Computed values

formula & symmetry & functional & result \\
\hline
Ca2InBiSb & P21/m & r2SCAN+rVV10 & ħω_p (intraband, unscreened) 4.07 eV; smallest principal Drude plasma energy ħω_p 0.52 eV; lowest plasmon frequency 12.27 eV; percentage of solar radiation absorbed by an opaque slab 48 %; luminous transmittance T_lum for a 10 nm thin film 41 %; energy width ΔE of the hyperbolic window 0.78 eV \\
intermetallic Ta₃PdAu & I4mm, tetragonal & r2SCAN & ħω_p (intraband, unscreened) 4.31 eV; smallest principal Drude plasma energy ħω_p 2.59 eV; lowest plasmon frequency 15.91 eV; percentage of solar radiation absorbed by an opaque slab 43 %; luminous transmittance T_lum for a 10 nm thin film 21 %; energy width ΔE of the hyperbolic window 0.00 eV \\
TiP & P63/mmc & r2SCAN & ħω_p (intraband, unscreened) 3.98 eV; smallest principal Drude plasma energy ħω_p 3.59 eV; lowest plasmon frequency 20.02 eV; percentage of solar radiation absorbed by an opaque slab 49 %; luminous transmittance T_lum for a 10 nm thin film 28 %; energy width ΔE of the hyperbolic window 0.00 eV \\
dysprosium iridium silicide DyIr₂Si₂ & I4/mmm, tetragonal & r2SCAN & ħω_p (intraband, unscreened) 4.51 eV; smallest principal Drude plasma energy ħω_p 3.90 eV; percentage of solar radiation absorbed by an opaque slab 47 %; luminous transmittance T_lum for a 10 nm thin film 32 %; average interband ε₂ between 800 and 2500 nm 23 \\
intermetallic Mg₃InGa₄ & Pmma, orthorhombic & r2SCAN & ħω_p (intraband, unscreened) 7.53 eV; smallest principal Drude plasma energy ħω_p 6.79 eV; lowest plasmon frequency 12.82 eV; plasmonic figure of merit −ε′/ε″ at 633 nm 1.6; percentage of solar radiation absorbed by an opaque slab 12 %; luminous transmittance T_lum for a 10 nm thin film 13 % \\
Hf3NiPd2GaAl2 & Amm2 & r2SCAN & ħω_p (intraband, unscreened) 3.06 eV; smallest principal Drude plasma energy ħω_p 0.98 eV; lowest plasmon frequency 16.63 eV; percentage of solar radiation absorbed by an opaque slab 44 %; luminous transmittance T_lum for a 10 nm thin film 19 %; energy width ΔE of the hyperbolic window 0.38 eV \\
intermetallic La₂YScBi₄ & P2/m, monoclinic & r2SCAN+rVV10 & ħω_p (intraband, unscreened) 1.72 eV; smallest principal Drude plasma energy ħω_p 1.66 eV; lowest plasmon frequency 13.37 eV; percentage of solar radiation absorbed by an opaque slab 57 %; luminous transmittance T_lum for a 10 nm thin film 32 %; energy width ΔE of the hyperbolic window 0.00 eV \\
strontium platinum gold silicide Sr₂Pt₃AuSi₄ & P4̄m2, tetragonal & r2SCAN & ħω_p (intraband, unscreened) 4.77 eV; smallest principal Drude plasma energy ħω_p 2.35 eV; lowest plasmon frequency 15.57 eV; plasmonic figure of merit −ε′/ε″ at 633 nm 0.73; percentage of solar radiation absorbed by an opaque slab 35 %; luminous transmittance T_lum for a 10 nm thin film 38 % \\
sodium barium rhodium phosphide NaBaRh₄P₄ & Cmmm, orthorhombic & r2SCAN & ħω_p (intraband, unscreened) 3.35 eV; smallest principal Drude plasma energy ħω_p 2.93 eV; lowest plasmon frequency 14.22 eV; percentage of solar radiation absorbed by an opaque slab 54 %; luminous transmittance T_lum for a 10 nm thin film 39 %; energy width ΔE of the hyperbolic window 0.00 eV \\
intermetallic SrPdAl & Pnma, orthorhombic & r2SCAN & ħω_p (intraband, unscreened) 3.68 eV; smallest principal Drude plasma energy ħω_p 2.69 eV; lowest plasmon frequency 11.75 eV; plasmonic figure of merit −ε′/ε″ at 633 nm 0.35; percentage of solar radiation absorbed by an opaque slab 37 %; luminous transmittance T_lum for a 10 nm thin film 31 % \\
intermetallic YZrAl₂ & Pmmm, orthorhombic & r2SCAN & ħω_p (intraband, unscreened) 3.46 eV; smallest principal Drude plasma energy ħω_p 3.19 eV; lowest plasmon frequency 14.84 eV; percentage of solar radiation absorbed by an opaque slab 44 %; luminous transmittance T_lum for a 10 nm thin film 25 %; energy width ΔE of the hyperbolic window 0.00 eV \\
lanthanum yttrium aluminum oxide La₂YAlO & P4/mmm, tetragonal & r2SCAN & ħω_p (intraband, unscreened) 3.74 eV; lowest plasmon frequency 8.68 eV; plasmonic figure of merit −ε′/ε″ at 633 nm 0.44; percentage of solar radiation absorbed by an opaque slab 42 %; luminous transmittance T_lum for a 10 nm thin film 28 %; energy width ΔE of the hyperbolic window 0.00 eV \\